First-principles data

V2ReO6 (P42/mnm) / r2SCAN / largest atomic moment: 1.28 μB / magnetisation: 0.63 T / size of the spin polarisation at Fermi level: 100 % / lead of parallel spins over the best other order: 35 meV per magnetic atom
La2NiGaO6 (P21/c) / r2SCAN+U / largest atomic moment: 1.06 μB / magnetisation: 0.10 T / lead of parallel spins over the best other order: 11 meV per magnetic atom